crystal, symmetry, theory, remark, formation energy from the elements [eV/atom]
CsNa2As, R3m, SevenNet-0 (machine-learned potential), -, -0.37
PbCd2Se3, "P3m1, #156", HSE06, -, -0.62
CaCu, "P6_3/mmc, #194", optPBE-vdW, -, -0.17
SbTeSe3, "P2_1/m, #11", PET-OMat-S (machine-learned potential), doubtful: it relaxed to a cell whose proportions differ from the given one's by over 8%, -0.07
WFe2AuN, "P4/mmm, #123", PBEsol, not the ground state, -0.05
Ba2SrIrO6, "Fm-3m, #225", PBEsol, doubtful, -2.14
Zr3In2Ga, P4/mmm, GAM, -, -0.40
Na2InBO4, I-4, PBEsol+D3, -, -2.09
ordered Sc0.625Ga0.375N, "P2/m, #10", mBEEF, doubtful: it includes the strain energy of another functional's geometry, -1.30
Ba2Cu2BiSbF2, P4mm, OFR2, doubtful: it includes the strain energy of another functional's geometry, -1.69
AlB3N3As, "Pm, #6", rev-vdW-DF2, -, -0.61
Mg4CdSe2Te3, "R3m, #160", SG4, doubtful: it includes the strain energy of another functional's geometry, -0.77